DFT results

Within SCAN+rVV10, Hf_K in C14 Laves phase KAg2 (substitution level 1/12) is found to have a DOS within ~0.4 eV of EF of 0.366 states/eV per atom. Neutral Al_Ru (next to 6 Al and 2 Ti) in Ti-Ru-Al compound TiRu6Al5 in I4/mmm (periodic cell with 24 atoms) was studied in N12 (remark: doubtful), where its DOS within ~0.4 eV of EF equals 0.529 states/eV per atom. Within HSE06, neutral V_Ca (12-fold site) in Ca-Zn-Al compound Ca6ZnAl in C2/m (periodic cell with 32 atoms) is found to have a DOS within ~0.4 eV of EF of 0.659 states/eV per atom. the titanium zinc indium nitride Ti4ZnInN2 in P-6m2 was studied in r²SCAN-L, where its DOS within ~0.4 eV of EF equals 0.479 states/eV per atom.